First-principles data

| compound | theory | aluminum-bromine distance in the activated complex (bond being broken) [Å] | magnitude of the TS imaginary frequency with the slab atoms held fixed [cm⁻¹] | Bader charge on the adsorbate in the transition state (net) [e] | zero-point energy contribution to the forward activation barrier [eV] |
|---|---|---|---|---|---|
| the reaction AlHBr* → AlH* + Br* on Al-terminated D023-ZrAl3(110) | rev-vdW-DF2 | 3.01 | 51 | -0.78 | -0.03 |